First-principles data

1. silicon (Si), Nb interstitial (Nbᵢ), charge +1, spin 1, about C3v symmetry, nucleus: Si with 4 Si at 2.35 to 2.36 Å, 4.52 Å from the atom with the most spin, mean of 3 alike: DD-PBE0 on HSE06 geometries (remark: sensitive to the k-mesh; the isotropic part lacks core polarization) Fermi-contact hyperfine coupling a for silicon-29 3.47 MHz, anisotropic ²⁹Si hyperfine constant b (A∥ = a + 2b) 0.24 MHz